Simulation summary

DFT (r2SCAN) run on D022 VPd3 (I4/mmm, No. 139) finished: permittivity at 633 nm (ε1) = -5.0, permittivity at 633 nm (ε2) = 26
DFT (r2SCAN) run on MoRu3Ga2 (P4/mmm) finished: mean Bader basin volume (Mo) = 13.1 Å³, mean Bader basin volume (Ru) = 16.1 Å³, mean Bader basin volume (Ga) = 10.9 Å³
DFT (r2SCAN) run on orthorhombic Mg2ZrPt (Cmcm, No. 63) finished: states at Fermi level with spin-orbit coupling = 0.56 per eV per atom, cohesive energy with spin-orbit coupling = 4.10 eV/atom
DFT (r2SCAN) run on KCuCrSe3 (P21/m) finished: quadrupole coupling size (Cu) = 19.4 MHz, highest NQR line (Cu) = 10.6 MHz, field gradient Vzz (Cr) = 1.24 ×10²¹ V/m², field gradient's asymmetry (Cr) = 0.23, quadrupole coupling size (Cr) = 4.49 MHz, highest NQR line (Cr) = 2.26 MHz
DFT (r2SCAN) run on orthorhombic CaAu3 (Pmmn, No. 59) finished: mean Bader charge (Ca) = 1.42 e, mean Bader charge (Au) = -0.47 e
DFT (r2SCAN) run on BaSrBr2F2 (P4mm) finished: electron mass (in the ab plane) = 0.44 m_e, electron mass (along c) = 1.2 m_e
r²SCAN+U run on monoclinic Bi4Al7CrO18 (P2, No. 3) finished: site moments (Cr) = 2.41 μB
r²SCAN+rVV10 run on C33H33Fe3MoO3P3 (R3) finished: formation energy = -0.05 eV/atom
r²SCAN+rVV10 shifted to the HSE06 gap run on orthorhombic CsZnScS3 (Cmcm, No. 63) finished: onset of direct absorption at 1 per μm = 3.24 eV, calculated onset above band gap = 0.06 eV, onset of direct absorption at 10 per μm = 3.74 eV, direct absorption at 589 nm = 0.00 per μm, efficiency of an ideal solar cell 0.5 μm thick by direct absorption = 2.5 %
DFT (r2SCAN) run on tetragonal Cu2PdSiS4 (I-42m, No. 121) finished: states at the Fermi level = 0.44 per eV per atom
DFT (r2SCAN) run on trigonal PbNpIrO6 (P-31c, No. 163) finished: electron effective mass = 4.70 m_e
hybrid DFT (HSE06) run on rhombohedral AgVCl6 (R-3, No. 148) finished: calculated band gap = 1.26 eV